Pd2CuIn (P3m1), (11-20) surface, 4.4 Å film by HSE06 -> average DOS within approximately ±0.2 eV of the Fermi level 0.652 states/eV per atom
Ga$_2$Ta$_4$C (Pbam), (100) surface plane, slab thickness = 7.2 Å by HSE06 -> average DOS within approximately ±0.2 eV of the Fermi level 0.436 states/eV per atom
Ru$_3$Nb$_2$Y (P4/mmm), (110) surface plane, slab thickness = 4.4 Å by HSE12 -> average DOS within approximately ±0.2 eV of the Fermi level 0.439 states/eV per atom
In$_3$AuSr$_3$Ge$_2$ (P$\bar{6}$2m) by BLYP -> average DOS within approximately ±0.2 eV of the Fermi level 0.239 states/eV per atom
CuCoTi$_2$ (P4mm) by r2SCAN -> average DOS within approximately ±0.2 eV of the Fermi level 0.874 states/eV per atom, Fermi velocity averaged over the Fermi surface 2.330 10⁵ m/s, spin polarisation in the vicinity of the Fermi level -33.62 %, maximum atom-resolved spin moment 1.453 μ_B
ZnPdZrMg (F$\bar{4}$3m), (110) surface plane, slab thickness = 9.2 Å by WC -> average DOS within approximately ±0.2 eV of the Fermi level 0.675 states/eV per atom
CuZrSi (Pnma), (001) surface plane, slab thickness = 7.2 Å by r2SCAN -> average DOS within approximately ±0.2 eV of the Fermi level 0.738 states/eV per atom
Ti2MnFe (Fm-3m), (110) surface, 8.3 Å film by r2SCAN (remark: doubtful) -> average DOS within approximately ±0.2 eV of the Fermi level 0.875 states/eV per atom, spin polarisation in the vicinity of the Fermi level -38.40 %, maximum atom-resolved spin moment 3.389 μ_B
Nb$_2$Ti$_2$CN$_3$ (P4mm) by HSE06 -> average DOS within approximately ±0.2 eV of the Fermi level 0.333 states/eV per atom
ZnAuPd$_2$ (Fm$\bar{3}$m) by r2SCAN -> average DOS within approximately ±0.2 eV of the Fermi level 0.249 states/eV per atom, Fermi velocity averaged over the Fermi surface 8.000 10⁵ m/s
Pt$_4$Mo (I4/m), (100) surface plane, slab thickness = 6.2 Å by HISS -> average DOS within approximately ±0.2 eV of the Fermi level 0.646 states/eV per atom
Sc$_6$S$_5$ (C2/m), (110) surface plane, slab thickness = 15.5 Å by r2SCAN -> average DOS within approximately ±0.2 eV of the Fermi level 0.585 states/eV per atom
Hf2Mo3Si4 (P21/c), (010) surface, 13.4 Å film by HSEsol -> average DOS within approximately ±0.2 eV of the Fermi level 0.384 states/eV per atom
Mo$_5$NbTi (Fmm2), (010) surface plane, slab thickness = 11.2 Å by PBEsol -> average DOS within approximately ±0.2 eV of the Fermi level 0.921 states/eV per atom
Y2Hf2N3 (C2/m), (001) surface, 5.5 Å film by EV93 -> average DOS within approximately ±0.2 eV of the Fermi level 0.756 states/eV per atom
Ni5Cu4 (I4/mmm) by HSE12s (remark: doubtful: the run may have ended in a false, metastable or unconverged electronic or spin state) -> average DOS within approximately ±0.2 eV of the Fermi level 0.207 states/eV per atom, spin polarisation in the vicinity of the Fermi level -8.13 %, maximum atom-resolved spin moment 0.985 μ_B